Calculated properties

Task: estimate the DD-PBE0 on HSE06 geometries result for the (C<sub>N</sub> + Mg<sub>B</sub>) complex in zincblende BN (charge +1, spin 1/2, about C1 symmetry, nucleus: B with 4 N at 1.52 to 1.58 Å, 1.52 Å from the atom with the most spin) (remark: probably depends on the cell's size).
Answer: ¹¹B isotropic HFCC -15.2 MHz, A<sub>dip</sub>(¹¹B) (A∥ = A<sub>iso</sub> + 2A_dip) 1.25 MHz, ¹¹B quadrupolar coupling constant C<sub>Q</sub> 0.37 MHz and site spin magnetisation (Voronoi-cell integration) -0.006 electrons